gaseous H2O, name: water by PBE0-D3(BJ)//ωB97X-D3(BJ) => vertical ionization energy 12.58 eV
reaction Ru(tmm)(CO)3(g) + 3 H2(g) → Ru(s) + C2H4(g) + 3 CO(g) + 2 CH4(g), tmm: trimethylenemethane by optB88-vdW//rev-vdW-DF2 (remark: this method missed its lab check, putting depositions too far uphill) => ZPE-uncorrected reaction energy (electronic energies only) 0.27 eV, free energy change of the reaction at 200 °C, 1 bar of each gas -1.17 eV, free energy change of the reaction at 300 °C, 1 bar of each gas -1.52 eV, free energy change of the reaction at 400 °C, 1 bar of each gas -1.85 eV
bare Mo(110) slab, reaction Ru(tmm)(CO)3 → Ru(tmm)(CO)2* + CO* (Ru(tmm)(CO)3 = tricarbonyl(trimethylenemethane)ruthenium) at a full inhibitor layer of acetic acid (bound by AcOH → C2H3O* + O* + ½ H2; 3.9 per nm²), less one molecule per cell,, surface cell area 1.54 nm² by rev-vdW-DF2//r²SCAN+rVV10 (remark: not checked against measurements; from a constrained structure, not a true saddle; the inhibitors move aside, over an unknown barrier; the top may be a constrained point on the way into the layer) => transition-state energy relative to the separated reactants 1.01 eV, TS energy on the inhibited surface relative to that on the uninhibited surface, each at its best site 5.76 eV
gas-phase dissociative ionization e⁻ + ZnH(NMe2) → Zn(NMe2) + H⁺ + 2 e⁻ by r²SCAN-D4//ωB97X-D3(BJ) (remark: not checked against measurements) => 0 K thermochemical threshold energy 17.01 eV